Calculated properties

| Formula | Space group | Case | Theory | Result |
|---|---|---|---|---|
| ScTi3C4 | Cmmm, no. 65 | biaxial ε∥ = -3%, (010) plane | LDA | theoretical band gap 0.00 eV |
| TiSi2O6 | C2, no. 5 | -0.8% uniaxial strain parallel to [010] | PBEsol | volume 14.6 Å³/atom |
| SmZnSi | P4/nmm | -3% uniaxial strain along [100] | SevenNet-0 (machine-learned potential) | volume 20.2 Å³/atom |
| B2NP | P3m1, no. 156 | - | r2SCAN | theoretical smallest direct gap 1.066 eV |